Fm-3m Co2MnGe(110) on Cmc21 HfGeTe4(010); r2SCAN+rVV10 (remark: this method failed a lab check: work of separation); work of separation 0.992 J/m²
CaZr on amorphous ZrO2; r2SCAN (remark: a learned potential made the glass; this method failed a lab check: effective work function on HfO₂); effective work function 3.59 eV
F-43m ScNiSb(110) on Pnnm InS(010); r2SCAN+rVV10 with HSE06 band edges; valence offset (film less substrate) 1.46 eV; conduction offset (film less substrate) -0.0720 eV
BeGeAs2 (I-42d); r2SCAN; volume 19.8 Å³/atom
BiFeO3(11-20) (R3c) on top of SrTa2O6(100) (Pnma); r2SCAN+rVV10; work of separation 2.29 J/m²; shortest distance across 1.92 Å; interface dipole 0.415 eV
Y3Si5 on InAlP2(110); r2SCAN with HSE06 band edges (remark: this method failed a lab check: a barrier's change between two contacts on one III–V crystal; this method failed a lab check: a barrier's change between two nitrides or other such compounds on Si or Ge); electron barrier 0.861 eV; hole barrier 1.37 eV
InAs/Hg0.125Zn0.375Cd0.5Se0.5625Te0.4375 heterostructure, strained to InAs (110); HSE06+SOC; hole barrier from the first layer into the second 0.298 eV; calculated first layer's gap 0.300 eV; calculated second layer's gap 1.14 eV
ZnS(10-10) (P6_3mc) [4H polytype] covered by LaCuO2(01-12) (R-3m); r2SCAN+rVV10 with HSE06 band edges; valence offset (film less substrate) 0.559 eV; conduction offset (film less substrate) 0.934 eV
Hf2Si on Ge(001); r2SCAN with HSE06 band edges; electron barrier 0.381 eV; hole barrier 0.272 eV
YNi2(100) (Fd-3m) on top of Mg(10-10) (P6_3/mmc), lattice match 4; r2SCAN+rVV10; work of separation 2.27 J/m²; shortest distance across 2.51 Å; contact potential 0.395 eV
AlSb/Hg0.0625Zn0.8125Cd0.125Te heterostructure, strained to AlSb (110); HSE06+SOC (remark: this method failed a lab check: barrier for electrons); electron barrier from the first layer into the second -0.233 eV
MoP(10-10) (P-6m2) on top of Cu2CdGeS4(110) (Pmn2_1); r2SCAN+rVV10 (remark: this method failed a lab check: work of separation); work of separation 0.595 J/m²